Crystal & Case & Functional & Remark & Change in E$_{ads}$ with respect to the pristine surface (positive = less strongly bound) [eV] \\
\hline
AlH3(N(CH3)3) adsorbed on Al-terminated θ-CuAl2(001) precovered with 2.2 dmap per nm² & 1.83 nm² cell, dmap: 1-dimethylamino-2-propoxide & r2SCAN+rVV10//rev-vdW-DF2 & the same calculation in rev-vdW-DF2 missed its lab check on clean surfaces; the surface itself rearranges; the clean surface's cell may differ in width & 0.75 \\
IrF$_6$ on Al/Ir(111) at an Al precoverage of 11.6 atoms/nm² & cell cross-section 1.03 nm^2 & RPBE//rev-vdW-DF2 & the same calculation in rev-vdW-DF2 missed its lab check on clean surfaces; the surface itself rearranges; an adsorbed state may be short-lived; it may split as it lands; the search may have missed a lower arrangement of the layer; it binds differently on the clean surface & -4.45 \\
atomic hydrogen adsorbed on the Rh(111) surface with 2.5 preadsorbed acetylacetonate ligands per nm² & 1.57 nm² cell, acac: acetylacetonate & RPBE//rev-vdW-DF2 & the same calculation in rev-vdW-DF2 missed its lab check on clean surfaces; the clean surface's cell may differ in width & 0.05 \\
RuO$_4$ adsorbed on Ru(0001) with a precoverage of 5.9 NH nm⁻² & cell cross-section 1.02 nm^2 & RPBE//rev-vdW-DF2 & the same calculation in rev-vdW-DF2 missed its lab check on clean surfaces; an adsorbed state may be short-lived; it may split as it lands; a ligand has nearly left the adsorbed molecule & 0.93 \\